DFT results

Task: estimate the DD-r²SCAN result for the gallium–vacancy pair in diamond-cubic germanium (overall spin moment 1 μB when the defect charge is -2, 0 μB when it is -3) (remark: depends on the cell's size; other motions may carry the capture; such barriers missed their lab check, and real ones can be far lower).
Answer: Marcus-theory energy barrier to hole capture, initial charge -3 1.21 eV

Q: What does r²SCAN+rVV10 give for the antipolar Pbca phase of ZrO2 with Ga and Nb substituted on 3.12% and 3.12% of the cation sites, respectively (fully relaxed, single Zr30GaNbO64 SQS)?
A: The mean Bader net atomic charge on gallium is 2.02 e, the mean Bader net atomic charge on zirconium is 2.69 e, the mean Bader net atomic charge on niobium is 2.88 e and the mean Bader net atomic charge on oxygen is -1.34 e.

Q: What does HSE06 ΔSCF on r²SCAN+rVV10 geometries give for an O atom (bonded to C, and to Si of the surface) of intact adsorbed acetic acid on dehydrated amorphous SiO2 with strained, exposed Si sites and 1.4 free OH/nm² (surface concentration Γ = 0.69 nm⁻²) (remark: its lab check passed, but had no case like this; one small patch, and a learned potential made the glass; the surface is metastable, as it has a lower form; at best metastable, as a reacted form is lower)?
A: The O 1s core-level binding energy (CLBE, from the surface's pre-adsorption vacuum level, aligned to one measured peak) is 540.09 eV and the XPS chemical shift of O 1s from the substrate component is 1.93 eV.

Task: estimate the HSE06 at r²SCAN's lattice result for a silicon atom occupying an aluminum lattice site adjacent to an aluminum vacancy in 2H-aluminum nitride (charge -1, C1 symmetry, local vibrational mode: the only one, mainly a stretch of N-Si).
Answer: harmonic vibrational wavenumber 982 cm⁻¹

Task: estimate the r²SCAN on r²SCAN+rVV10 geometries result for the reaction Sc-O + H2O → Sc-OH + H-O of one molecule with one Sc-O bond in amorphous-phase Sc2O3 (one representative bond of length 2.14 Å between the attacked Sc (bound to 6 O) and the departing O (bound to 4 Sc, at 97°, 98° and 118° to the bond)) (remark: not checked against measurements; a learned potential made the glass; other bonds change too; the search is unsure in glasses with a metal).
Answer: reactant complex energy with respect to the isolated molecule and the empty glass 1.66 eV

Q: What does r2SCAN meta-GGA give for a bromine atom occupying an oxygen lattice site in MgO (magnesium oxide) (Fm-3m) (charge state +1)?
A: The bromine–magnesium distance for the 6 closest magnesium neighbors is 2.36 Å and the stretching force constant between bromine and each of its 6 nearest magnesium atoms is 7.6 eV/Å².

Q: What does r²SCAN+rVV10 give for Cd (single atom) / free-standing pristine 1L 1H-MoSe2 (at its landing site) (remark: this method missed its lab check)?
A: The atom-to-midplane distance of the sheet is 4.53 Å.

Task: estimate the scalar-relativistic MP2 result for the isolated neutral Sr–Ba diatomic system (lowest state found, head-on (180° c.m. scattering), c.m. energies) (remark: not checked against measurements; less sure, as one determinant describes the pair poorly).
Answer: distance of closest approach at 3 eV 2.599 Å

Q: What does transition-state theory on optB88-vdW//r²SCAN+rVV10 give for the reaction RuCp2 → C10H9Ru* + H* (by C-H scission, with further changes of bonds; RuCp2 = bis(cyclopentadienyl)ruthenium) on clean (001) surface of C54-TiSi2 (surface cell area 1.57 nm², p = 10 Pa) (remark: r2SCAN+rVV10 missed its lab check on sticking probabilities; a higher saddle may lie on the way; includes a rearrangement of the surface; other bonds change too; the adsorbed molecule has a nearly broken bond; the slab has a lower form)?
A: The log10(net TOF / s⁻¹) at 150 °C, without competing reactions is 4.2, the log10(net TOF / s⁻¹) at 250 °C, without competing reactions is 4.2, the log10(net TOF / s⁻¹) at 350 °C, without competing reactions is 4.1 and the log10(net TOF / s⁻¹) at 450 °C, without competing reactions is 4.1.

Task: estimate the ωB97X-D3(BJ) result for gaseous RuCpH(CO)2⁺ (doublet, cation of: dicarbonyl(cyclopentadienyl)hydridoruthenium).
Answer: angle between the Ru–Cp centroid vector and the Ru–H bond 106 °

Q: What does PBE0-D3(BJ)/SMD//B3LYP-D4 give for hydrolytic cleavage of the gallium–phosphorus bond of the GaP model compound Ga(OH)2(H2O)-PH2 by H3O⁺ in aqueous acid (1 further explicit water, etchant at 1 mol/L, hydrolysis) (remark: this method missed its lab check; the change with temperature is unreliable; the metal has fewer neighbors than in many solids, so may react far more easily than its film; the metal may hold too few waters; with so few waters the separated reactants lie too high, so the etchant seems too reactive; ωB97M-V's barriers on metals are below measured ones)?
A: The log10(k_Eyring/s⁻¹) per bond at 80 °C with 1 mol/L etchant is 5.1 and the log10(k_Eyring/s⁻¹) per bond at 160 °C with 1 mol/L etchant is 6.7.

Q: What does r2SCAN meta-GGA give for an In atom (bonded to 5 O and 2 H; to 5 O without the defect; 2.26 Å from the defect) at an O vacancy holding two H (charge 0; as two H on metals; the missing O was bonded to 3 In and 1 Ga; nearest metals Ga at 1.9 Å, In at 2.3 Å, In at 2.3 Å, In at 2.4 Å and In at 3.5 Å) in amorphous multicomponent oxide with In, Ga and Zn cations in a mole ratio of 5:1:3 (remark: such values missed their lab check, which had only other elements; a learned potential made the glass)?
A: The C_Q(¹¹⁵In) is -289 MHz and the EFG asymmetry parameter η is 0.39.